DFT results

Q: What does r2SCAN give for Nb4CP2 in P-62m?
A: The resistivity times mean free path along worst axis is 24.9 ×10⁻¹⁶ Ω m².

Q: What does r2SCAN give for monoclinic Sc<sub>4</sub>Mo<sub>2</sub>Ge<sub>3</sub>C<sub>3</sub> in C2/c, No. 15?
A: The resistivity times mean free path along worst axis is 57.6 ×10⁻¹⁶ Ω m².

Q: What does r2SCAN give for Ba2MgAg3In4 in P-4m2?
A: The resistivity times mean free path along worst axis is 27.2 ×10⁻¹⁶ Ω m².

Task: estimate the r2SCAN result for hexagonal TiPt<sub>3</sub> in P6<sub>3</sub>/mmc, No. 194.
Answer: resistivity times mean free path along worst axis 74.0 ×10⁻¹⁶ Ω m²

Q: What does r2SCAN give for hexagonal Mg<sub>3</sub>IrSn<sub>3</sub> in P6<sub>3</sub>/mmc, No. 194?
A: The resistivity times mean free path along worst axis is 35.2 ×10⁻¹⁶ Ω m².

Task: estimate the r2SCAN result for monoclinic Sr<sub>3</sub>PtAu<sub>3</sub> in C2/m, No. 12.
Answer: resistivity times mean free path along worst axis 36.3 ×10⁻¹⁶ Ω m²

Q: What does r2SCAN give for Ag9ZnGa2 in P4/mmm?
A: The resistivity times mean free path along worst axis is 11.7 ×10⁻¹⁶ Ω m².

Task: estimate the r2SCAN result for tetragonal Ba<sub>2</sub>CuGa<sub>3</sub>Al<sub>4</sub> in P-4m2, No. 115.
Answer: resistivity times mean free path along worst axis 46.6 ×10⁻¹⁶ Ω m²

Q: What does r2SCAN give for HfRh6SiP3 in P-6?
A: The resistivity times mean free path along worst axis is 57.0 ×10⁻¹⁶ Ω m².

Task: estimate the r2SCAN result for orthorhombic Nb<sub>6</sub>PdAu in Cmmm, No. 65.
Answer: resistivity times mean free path along worst axis 10.5 ×10⁻¹⁶ Ω m²

Q: What does r2SCAN give for tetragonal Cu<sub>4</sub>Au<sub>4</sub>Ge in I4/mmm, No. 139?
A: The resistivity times mean free path along worst axis is 12.9 ×10⁻¹⁶ Ω m².

Task: estimate the r2SCAN+rVV10 result for orthorhombic vanadium antimonide in Pmma, No. 51.
Answer: resistivity times mean free path along worst axis 29.0 ×10⁻¹⁶ Ω m² and spin polarisation of current 6 %

Task: estimate the r2SCAN result for tetragonal Ti<sub>2</sub>IrPdCu<sub>2</sub>Ga<sub>2</sub> in P-4m2, No. 115.
Answer: resistivity times mean free path along worst axis 16.6 ×10⁻¹⁶ Ω m²

Q: What does r2SCAN give for Sc2PdGe3 in Cm?
A: The resistivity times mean free path along worst axis is 20.9 ×10⁻¹⁶ Ω m².

Task: estimate the r2SCAN result for orthorhombic Y<sub>2</sub>NiSe in Cmcm, No. 63.
Answer: resistivity times mean free path along worst axis 46.0 ×10⁻¹⁶ Ω m²

Q: What does r2SCAN give for orthorhombic MnRh<sub>5</sub>Pt<sub>6</sub> in Immm, No. 71?
A: The resistivity times mean free path along worst axis is 13.7 ×10⁻¹⁶ Ω m².

Q: What does r2SCAN give for monoclinic SrMg<sub>3</sub>Au in P2<sub>1</sub>/m, No. 11?
A: The resistivity times mean free path along worst axis is 21.2 ×10⁻¹⁶ Ω m².

Q: What does r2SCAN give for PaC2 in I4/mmm?
A: The resistivity times mean free path along worst axis is 10.4 ×10⁻¹⁶ Ω m².

Task: estimate the r2SCAN result for orthorhombic TiPd<sub>6</sub>Cu<sub>5</sub> in Cmmm, No. 65.
Answer: resistivity times mean free path along worst axis 18.7 ×10⁻¹⁶ Ω m²

Task: estimate the r2SCAN result for Ca2Mn12P7 in P-6.
Answer: resistivity times mean free path along worst axis 57.7 ×10⁻¹⁶ Ω m² and spin polarisation of current -14 %

Q: What does r2SCAN give for tetragonal BaAu<sub>3</sub>In<sub>4</sub> in P4/mmm, No. 123?
A: The resistivity times mean free path along worst axis is 24.1 ×10⁻¹⁶ Ω m².

Task: estimate the r2SCAN result for tetragonal Ca<sub>2</sub>AgIn<sub>7</sub> in P-4m2, No. 115.
Answer: resistivity times mean free path along worst axis 91.2 ×10⁻¹⁶ Ω m²

Q: What does r2SCAN give for NiPt5 in P-62m?
A: The resistivity times mean free path along worst axis is 9.56 ×10⁻¹⁶ Ω m² and the spin polarisation of current is 7 %.

Q: What does r2SCAN give for Pd3PtGe in C2/m?
A: The resistivity times mean free path along worst axis is 20.7 ×10⁻¹⁶ Ω m².

Q: What does r2SCAN+rVV10 give for CuCoMnTe3 in P21/m?
A: The resistivity times mean free path along worst axis is 185 ×10⁻¹⁶ Ω m² and the spin polarisation of current is 3 %.

Q: What does r2SCAN give for orthorhombic La<sub>2</sub>Cu<sub>2</sub>Zn in Cmmm, No. 65?
A: The resistivity times mean free path along worst axis is 19.2 ×10⁻¹⁶ Ω m².

Q: What does r2SCAN give for hexagonal LaAgAl in P-62m, No. 189?
A: The resistivity times mean free path along worst axis is 39.6 ×10⁻¹⁶ Ω m².

Q: What does r2SCAN give for orthorhombic Cr<sub>3</sub>Ni<sub>2</sub>Rh<sub>3</sub> in Immm, No. 71?
A: The resistivity times mean free path along worst axis is 31.6 ×10⁻¹⁶ Ω m².

Q: What does r2SCAN give for SrZnIn2 in Cmcm?
A: The resistivity times mean free path along worst axis is 34.5 ×10⁻¹⁶ Ω m².

Q: What does r2SCAN give for rhombohedral Ni<sub>3</sub>AuAs<sub>8</sub> in R-3, No. 148?
A: The resistivity times mean free path along worst axis is 23.7 ×10⁻¹⁶ Ω m².

Task: estimate the r2SCAN result for orthorhombic Zr<sub>5</sub>In<sub>6</sub> in Immm, No. 71.
Answer: resistivity times mean free path along worst axis 45.1 ×10⁻¹⁶ Ω m²

Task: estimate the r2SCAN result for monoclinic CaPt<sub>2</sub>Sn<sub>2</sub> in P2<sub>1</sub>/m, No. 11.
Answer: resistivity times mean free path along worst axis 36.8 ×10⁻¹⁶ Ω m²